{"compound": "a-SiO2 slab with 4.1 surface OH per nm²", "system": "butylphosphonic acid adsorbed, 1.45 nm² cell, gas at 10 Pa", "method": "transition-state theory on rev-vdW-DF2//r2SCAN+rVV10", "remark": "not checked against measurements; one patch of a glass that a learned potential made; the slab has a lower form", "log10 of the fractional coverage of physisorbed or chemisorbed intact molecules in equilibrium with the gas at 250 °C, not counting reactions": -2.5}
{"compound": "an isolated pair of neutral Ar and Os atoms", "system": "lowest electronic state found, head-on collision, by centre-of-mass energy", "method": "scalar-relativistic Hartree-Fock", "remark": "not checked against measurements; lacks spin-orbit coupling, which matters here", "internuclear separation at closest approach for E = 1 eV [angstrom]": 2.550, "internuclear separation at closest approach for E = 3 eV [angstrom]": 2.081, "internuclear separation at closest approach for E = 10 eV [angstrom]": 1.704, "internuclear separation at closest approach for E = 30 eV [angstrom]": 1.395, "internuclear separation at closest approach for E = 100 eV [angstrom]": 1.086}
{"compound": "step in which adsorbed Mo(CH3)Cl3 and adsorbed H react to give adsorbed MoCl3 and adsorbed CH4 on Mo(110)", "method": "rev-vdW-DF2", "remark": "this method missed its lab check; a bond is so stretched that an adsorbate may be little more than its pieces; probably too high; only an estimate, as no saddle converged; further bonds break past the saddle", "activation energy E_a (reference: reactants adsorbed separately) [eV]": 1.17}
{"compound": "H–Si(100)(2×1) with one Si–H bond per dimer atom", "system": "band of the Si-H stretch of SiH bonded to three Si (4 modes per cell) at the reacting site before the step Si-H* + SiCl4 → Si-SiCl3* + HCl, 1.2 nm² cell", "method": "rev-vdW-DF2", "mean harmonic wavenumber weighted by IR intensity [cm⁻¹]": 2082}
{"compound": "Ta (tantalum)", "space_group": "Im-3m", "system": "hafnium replacing tantalum at the pure edge (1/2)⟨111⟩ dislocation, Burgers vector 1/2⟨111⟩, line along ⟨112⟩, glide plane (110), one defect per 8.0 Å of line", "method": "PBEsol", "shortest bond length of Hf at the dislocation core [angstrom]": 2.87, "net charge of Hf at the dislocation core from Löwdin population analysis [e]": 0.03, "distance from the dislocation core center to the most stable site [angstrom]": 1.9, "excess Voronoi volume of its most stable site in the clean dislocation core [%]": 11.4}
{"compound": "amorphous InGaZnO4 generated with a cooling rate of 270 K/ps", "system": "O atom (bonded to 1 Ga and 2 Zn; 3.72 Å from the defect) at an O vacancy holding two H (charge +2; as one H on metal and a hydroxyl; the missing O was bonded to 2 In and 1 Ga; nearest metals Ga at 1.8 Å, In at 2.4 Å, Zn at 2.9 Å, In at 3.0 Å and In at 3.7 Å)", "method": "r²SCAN", "remark": "not checked against measurements; a learned potential made the glass; without the cell's charged background, about 0.2 eV higher per unit of positive charge; with the core hole its sign may differ", "O 1s XPS binding energy shift (initial-state approximation) referenced to the mean of all O sites in the defect-free film [eV]": 0.26, "initial-state contribution to the O 1s binding energy shift, referenced to the same atom with no defect present [eV]": 0.15}
{"compound": "amorphous In-Ga-Zn oxide (In:Ga:Zn = 10:1:1)", "system": "In atom (bonded to 5 O; 3.61 Å from the defect) at an O vacancy holding one H (charge +1; as H on metal; the missing O was bonded to 3 In; nearest metals In at 1.8 Å, In at 2.2 Å, In at 2.3 Å, In at 3.2 Å and In at 3.6 Å)", "method": "HSE06 on r2SCAN geometries", "remark": "such values missed their lab check, which had only other elements; a learned potential made the glass", "¹¹⁵In quadrupole coupling C_Q (eQV_zz/h) [MHz]": -258}
{"compound": "gaseous MnBr3⁻", "system": "sextet, anion of: manganese tribromide", "method": "ωB97X-D3(BJ)", "centre-to-ligand Mn–Br distance [angstrom]": 2.435, "Br–Mn–Br valence angle [°]": 120}
{"compound": "monoclinic hafnium oxide", "space_group": "P2_1/c", "system": "S–Si complex (S_O–Si_Hf), charge 0, at a 4-fold site of O, C1 symmetry", "method": "PBEsol at r2SCAN's lattice", "interatomic distance d_Si–O from the defect Si, averaged over 2 adjacent O atoms [angstrom]": 1.693}
{"compound": "SiMe2(NMe2)2 adsorbed on Ir(111), with a quarter layer of O in fcc hollows (2×2)", "system": "coverage 0.98 per nm², intact", "method": "rev-vdW-DF2", "length of the shortest adsorbate-to-surface H-Ir bond [angstrom]": 1.91}
{"compound": "the reaction BHOC(CF3)(CHC(CF3)(O))* → BOC(CF3)(CHC(CF3)(O))* + H* on Rh(211)", "method": "rev-vdW-DF2", "remark": "not checked against measurements", "reaction energy at infinite separation of the adsorbed species [eV]": -0.82}
{"compound": "reaction Ru(tmm)(CO)3* → Ru(CH2C(CH)CH2)(CO)3* + H* on Ru(0001) precovered with 5.0 O per nm²", "system": "1.59 nm² cell, tmm: trimethylenemethane", "method": "RPBE//rev-vdW-DF2", "intrinsic activation energy of the surface step, from the adsorbed reactant [eV]": 0.35, "transition-state energy referenced to the vapor-phase reactant [eV]": 0.30, "transition-state energy relative to that on the clean surface, both referenced to the gas phase [eV]": 0.78}